Computed values

Compound & Space group & Case & Theory & Result \\
\hline
Nb₃Ru & P4/mmm & Sc(Nb) (next to 8 Nb), 1 in 24 & PBEsol & density of states within about 0.4 eV of the Fermi level 0.661 states/eV per atom \\
Hg₂SeTe & Pmn2₁ & (110) slab, 8.0 Å film & PBEsol & electron affinity 4.30 eV \\
Cs2IrOCl5 & Cmcm & F substituting for O, 1 in 4 & r2SCAN & theoretical widest gap near the Fermi level 0.792 eV; theoretical gap between filled and empty levels 0.441 eV \\
SnGe4Si & Cm & - & MACE-MPA-0 (machine-learned potential) & volume 24.5 Å³/atom \\